DFT results

| compound | symmetry | case | theory | E(ε) − E(0) [meV per atom] | σ_shear [GPa] |
|---|---|---|---|---|---|
| trigonal Ga2TeS | P-3m1, #164 | shear strain of +6.75% between the [1-100] and [0001] directions | PET-OMat-S+D3(BJ) (machine-learned potential) | 1.526 | -0.016 |